Simulation summary

crystal; theory; result
film of YAlO3(100) on ferroelectric orthorhombic ZrO2(100), lattice match 3; r2SCAN+rVV10 with HSE06 band edges; "valence band offset of YAlO3 with respect to ZrO2 -0.200 eV; conduction band offset of YAlO3 with respect to ZrO2 1.65 eV"
film of ZnTe(110) on Y3Al5O12(110); r2SCAN+rVV10 with HSE06 band edges; "valence band offset of ZnTe with respect to Y3Al5O12 2.98 eV; conduction band offset of ZnTe with respect to Y3Al5O12 -1.23 eV"